With DFT (PBE), we obtain for filled skutterudite LaFe4P12 a near-Fermi-level density of states (DOS, window half-width ≈ 0.4 eV) of 0.306 states/eV per atom.
With DFT (r2SCAN), we obtain for a neutral Ge-on-C antisite defect (site 3 of 4) in Sn2Si3C4Ge (space group Cm) (cell size N_atoms = 30) a near-Fermi-level density of states (DOS, window half-width ≈ 0.4 eV) of 0.092 states/eV per atom.